Computed values

Within r²SCAN, the (101) facet of GaCoGe (Pnma) (nonmagnetic calculation) is found to have a work function Φ of 4.36 eV.